DFT results

According to PBEsol, FeRh4Ge3 [P4/mmm] (remark: doubtful: the cell is unstable against strain in DFT) has a stiffness matrix element C11 of 204.1 GPa, a stiffness matrix element C12 of 243.5 GPa, a stiffness matrix element C13 of 162.6 GPa, a stiffness matrix element C33 of 302.8 GPa and a stiffness matrix element C44 of 31.68 GPa. At the PBEsol level, ZrMoIr6 [P4/mmm] shows a lowest zone-center optical phonon frequency (negative if imaginary) of 116.6 1/cm, a basal-plane ρe-ph at 300 K of 9.508 micro-ohm cm, a 300 K lattice-scattering resistivity along c of 9.348 micro-ohm cm, an electron-phonon coupling strength λ of 0.238 and a mean free path of electrons at 300 K of 15.62 nm. According to PET-OMat-S (machine-learned potential), Pd3AgCu2 [P-3m1] has an E_form of -0.08 eV atom⁻¹. At the r2SCAN level, Rh2CdZn3 [Cmmm] shows a mean atomic volume of 14.4 A^3/atom. According to PBEsol, ordered Ba0.5Sr0.25Ca0.25S [P2/m] has a static relative permittivity of 13.8. At the r2SCAN level, Mg4CdZnO6 [P-3m1] (-1.6% uniaxial strain along [0001]) shows a mean atomic volume of 9.9 A^3/atom. According to PBEsol, K2AuH [R-3m] has a stiffness matrix element C33 of 27.94 GPa, a stiffness matrix element C44 of 11.38 GPa, a νH of 0.290, a longitudinal sound velocity vl (polycrystalline) of 2.294 km s⁻¹, an aggregate shear-wave velocity VS of 1.247 km s⁻¹ and a θD from the mean sound velocity of 136.5 K. At the PET-MAD-S 1.6 (machine-learned potential) level, GeSi6C [P3m1] shows a mean atomic volume of 17.9 A^3/atom. According to LAK, V2O [P-3m1] (on the lattice of Ti2O) has a density of states within about 0.2 eV of the Fermi energy of 1.342 states/eV per atom and an average vF of 2.293 10⁵ m/s. At the PBEsol level, ordered Mg0.5Cd0.5HOCl [P3m1] shows an E_form of -1.50 eV atom⁻¹. According to GFN1-xTB (tight binding), InGaAlAs3 [Cc] has a mean atomic volume of 23.5 A^3/atom. At the MACE-MPA-0 (machine-learned potential) level, ordered YSc0.5In0.5N2 [Pmmm] shows a mean atomic volume of 13.6 A^3/atom. According to PET-OMat-S (machine-learned potential), Cu2CdSnTe2S2 [Fmm2] has an aggregate shear-wave velocity VS of 1.929 km s⁻¹ and a θD from the mean sound velocity of 216.9 K. At the PET-OMat-S+D3(BJ) (machine-learned potential) level, K2Li2ZrTe4 [C222] shows an E_form of -0.99 eV atom⁻¹. According to AM05, MnFePt2Ni4 [C222] has a magnetic moment of 1.14 μB/atom. According to BKS (force field), fluorite-type SiO2 [Fm-3m] has a relative energy E_rel (reference: P41212 structure) of 749.7 meV per atom. According to BEEF-vdW, Nb2MoZn [P4/mmm] (-2.25% uniaxial strain along [110], other dimensions held) has a lowest zone-center optical phonon frequency (negative if imaginary) of 134.5 1/cm. According to MEAM (force field), rocksalt TiN (-1% biaxial strain in the (111) plane) (remark: without LO-TO splitting) has a highest Γ-point phonon frequency of 557 1/cm. According to PBEsol, W4C3 [I4/mmm] has a density of states within about 0.2 eV of the Fermi energy of 0.383 states/eV per atom, a GH of 217.8 GPa, a Hill-averaged Young's modulus of 545.2 GPa, a stiffness matrix element C11 of 822.1 GPa, a stiffness matrix element C12 of 123.0 GPa and a stiffness matrix element C13 of 152.0 GPa. At the PET-OMAD-S (machine-learned potential) level, ZrTaZn [Imma] shows a lowest zone-center optical phonon frequency (negative if imaginary) of 75.65 1/cm. At the PBEsol level, Ca3Zn3BiP2H3 [R3] shows a mean atomic volume of 16.9 A^3/atom. At the TM level, AlGaSe5 [I-4] (remark: doubtful) shows an electron effective mass of 0.76 m_e. According to rSCAN, Pt2CuSi [P4/mmm] has a density of states within about 0.2 eV of the Fermi energy of 0.318 states/eV per atom and an average vF of 6.889 10⁵ m/s. At the r2SCAN+rVV10 level, PtSBr2 [P21/m] (-2% biaxial strain in the (100) plane) (remark: without LO-TO splitting) shows a highest Γ-point phonon frequency of 403 1/cm. According to MACE-MPA-0 (machine-learned potential), BaSc2S2Se2 [Cccm] has a GH of 12.39 GPa, a Hill-averaged Young's modulus of 32.39 GPa, a νH of 0.307, a longitudinal sound velocity vl (polycrystalline) of 3.579 km s⁻¹, an aggregate shear-wave velocity VS of 1.888 km s⁻¹ and a θD from the mean sound velocity of 200.8 K. According to HSE06, TiRh4 [I4/m] (remark: doubtful: it includes the strain energy of another functional's geometry) has an E_form of -0.55 eV atom⁻¹. According to PET-MAD-S 1.6 (machine-learned potential), PbZn3TeSe3 [Pm] has a B0 of 41 GPa. According to r2SCAN+D3(BJ), Pt3Ag [C2/m] has a calculated band gap of 0.00 eV. According to PET-OMAD-S (machine-learned potential), La2AgIn3 [P3m1] has a GH of 28.92 GPa, a Hill-averaged Young's modulus of 74.09 GPa, a stiffness matrix element C11 of 104.2 GPa, a stiffness matrix element C12 of 54.08 GPa, a stiffness matrix element C13 of 35.35 GPa and a stiffness matrix element C33 of 68.66 GPa. At the HSE06 level, TaPtNi2 [I4/mmm] shows a mean atomic volume of 13.2 A^3/atom. At the rVV10 level, ordered SnS0.5Te0.5 [R-3m] (at 2 GPa) (remark: without LO-TO splitting) shows a highest Γ-point phonon frequency of 162 1/cm. At the r2SCAN+D3(BJ) level, CuAgAl2C2O2Cl8 [P1] (remark: doubtful) shows an electron effective mass of 6.69 m_e.